Computed values

[DFT (LDA)] GeO4Si [#150]: effective mass of electrons = 0.86 m_e